{"compound": "gas-phase reaction IrCl4 → IrCl3 + Cl", "method": "PBE0-D3(BJ)", "remark": "a ground state's spin is unsure", "Ir-Cl distance to the leaving ligand in the reactant [Å]": 2.214, "total Wiberg-Mayer bond order to the leaving ligand": 0.84, "relaxed force constant of the bond that breaks [N/m]": 259, "Bader charge on the leaving ligand in the reactant [e]": -0.31, "electronic dissociation energy to unrelaxed fragments [kJ/mol]": 288}
{"compound": "the gas-phase reaction IrCl(cod) → Ir(cod) + Cl", "system": "cod: 1,5-cyclooctadiene", "method": "PBE0-D3(BJ)", "Ir-Cl distance to the leaving ligand in the reactant [Å]": 2.269, "total Wiberg-Mayer bond order to the leaving ligand": 0.57, "relaxed force constant of the bond that breaks [N/m]": 218, "Bader charge on the leaving ligand in the reactant [e]": -0.57, "electronic dissociation energy to unrelaxed fragments [kJ/mol]": 480}